| formula | symmetry | theory | result |
|---|---|---|---|
| Ac2CeN3 | Cmc2_1, No. 36 | r2SCAN | c-axis hole mass m_h,c 5.4 mₑ; hole effective mass along the a axis 6.8 mₑ; b-axis hole mass m_h,b 8.3 mₑ |
| C12H10Br4Hg2N4 | P-1, No. 2 | r2SCAN+rVV10 | hole mass along an axis tilted 4° from [1−10] 2.0 mₑ; hole mass along an axis tilted 26° from [11−1] 5.3 mₑ; hole mass along an axis tilted 27° from [111] 16 mₑ |
| CrSr2O4 | P2_1/m, No. 11 | r2SCAN+U | hole effective mass at 3° from the a axis 2.6 mₑ; b-axis hole mass m_h,b 4.9 mₑ; effective mass of holes at 3° to the ab-plane normal 41 mₑ |
| Cd4RbP3 | R-3m, No. 166 | r2SCAN+rVV10 | effective mass of holes in the a–b plane 0.34 mₑ; c-axis hole mass m_h,c 1.9 mₑ |
| TaRb2Cl6 | I4/mmm, No. 139 | r2SCAN+rVV10 | effective mass of holes in the a–b plane 32 mₑ |
| FeNiCs2S4 | Fddd, No. 70 | r2SCAN+rVV10 | hole effective mass along the a axis 0.36 mₑ; b-axis hole mass m_h,b 36 mₑ |
| MgIn2Te4 | P-42m | r2SCAN+rVV10 | effective mass of holes in the a–b plane 0.74 mₑ; c-axis hole mass m_h,c 0.85 mₑ |
| K2Co(CO3)2·4H2O | P2_1/c, No. 14 | r2SCAN+U+rVV10 | b-axis hole mass m_h,b 8.3 mₑ |